{"compound": "HF2⁻-mediated Ge–Si bond scission in the SiGe model cluster Ge(SiH3)(OH)F-SiH3 in water", "system": "plus 3 explicit H2O, etchant conc. 1 M, proceeding associatively", "method": "r²SCAN-D4/SMD//B3LYP-D4", "remark": "this method missed its lab check; no saddle was found, so a constrained structure stands in for it", "first transition-state Gibbs energy referenced to infinitely separated reactants (germanium–fluorine bond formation and 2 hydrogen transfers, 25 °C) [kJ mol⁻¹]": 30.0}
{"compound": "aqueous oxidation of the Si-Si bond of SiH3-SiH3 (a cluster model of silicon) by H2O2 with HCl", "system": "stepwise oxidation by 1 molar preassociated etchant with 3 added explicit waters", "method": "r²SCAN-D4/SMD//B3LYP-D4", "remark": "this method missed its lab check; the vibrations don't confirm a saddle", "free energy of the Si–O bond-forming transition state TS1 relative to the isolated reactants at 25 °C [kJ mol⁻¹]": 130.6}
{"compound": "Si–Si bond scission by OH⁻ in water for the silicon model cluster SiF3–SiH(SiH3)2", "system": "plus 3 explicit H2O, etchant conc. 1 M, proceeding associatively", "method": "ωB97M-V/C-PCM//B3LYP-D4", "remark": "this method missed its lab check; no saddle was found, so a constrained structure stands in for it", "ΔG_TS1 referenced to the separate reactants (Si–O bond making and H transfer, T = 25 °C) [kJ mol⁻¹]": 35.6}
{"compound": "HF2⁻-mediated Si–O bond scission in the SiGe model cluster SiH2(GeH3)-OH in water", "system": "plus 3 explicit H2O, etchant conc. 1 M, proceeding associatively", "method": "DLPNO-CCSD(T)/CBS//B3LYP-D4 plus ωB97M-V/SMD solvation", "remark": "this method missed its lab check; no saddle was found, so a constrained structure stands in for it", "free energy of the Si–F bond-forming transition state TS1 relative to the isolated reactants at 25 °C [kJ mol⁻¹]": 56.9, "Gibbs free energy change from the isolated reactants to transition state 3 (silicon–oxygen bond scission) at 25 °C [kJ mol⁻¹]": 31.9}
{"compound": "cleavage of the Si–As bond between SiF3 and AsH2 by OH⁻ (aq), cluster model of arsenic-doped Si", "system": "plus 3 explicit H2O, etchant conc. 1 M, proceeding associatively", "method": "ωB97M-V/SMD//B3LYP-D4", "remark": "this method missed its lab check; no saddle was found, so a constrained structure stands in for it", "ΔG_TS1 referenced to the separate reactants (Si–O bond making and H transfer, T = 25 °C) [kJ mol⁻¹]": 40.4}
{"compound": "aqueous oxidation of the Si-Si bond of SiH(OH)-SiH2 in the ring SiH(OH)(SiH2)5 (a cluster model of amorphous silicon) by peracetic acid", "system": "stepwise oxidation mechanism, 3 additional explicit waters, etchant concentration 1 mol/L", "method": "ωB97M-V/SMD//B3LYP-D4", "remark": "this method missed its lab check; in ωB97M-V/SMD it lies below a neighboring minimum, so is no barrier from that side", "first transition-state Gibbs energy referenced to infinitely separated reactants (silicon–oxygen bond formation and 2 hydrogen transfers, 25 °C) [kJ mol⁻¹]": 62.7}
{"compound": "oxidation by aqueous H2SO5 of the Si–Si bond in silicon modeled as a SiF3–SiH3 cluster", "system": "stepwise oxidation by 1 molar preassociated etchant with 3 added explicit waters", "method": "PBE0-D3(BJ)/SMD//B3LYP-D4", "remark": "this method missed its lab check; in ωB97M-V/SMD it lies below a neighboring minimum, so is no barrier from that side", "ΔG_TS1 referenced to the separate reactants (Si–O bond making and H transfer, T = 25 °C) [kJ mol⁻¹]": 56.7}
{"compound": "the aqueous cleavage of the Si-O bond of Si(CH3)2F-OSiH3 (a cluster model of a low-k organosilicate) by water", "system": "3 further explicit waters, in pure water, associative path", "method": "LC-ωPBE-D3(BJ)/SMD//B3LYP-D4", "remark": "this method missed its lab check; no saddle was found, so a constrained structure stands in for it; in ωB97M-V/SMD it lies below a neighboring minimum, so is no barrier from that side", "free energy of the Si–O bond-forming transition state TS1 relative to the isolated reactants at 25 °C [kJ mol⁻¹]": 87.3}